First-principles data

We ran r²SCAN on spinel MgSc2Se4 in Fd-3m, cubic and found that its shear modulus G is 23 GPa and its modulus of elasticity is 63 GPa. We ran r²SCAN on Co6PdPt in Fm-3m, cubic and found that its shear modulus G is 79 GPa and its modulus of elasticity is 209 GPa.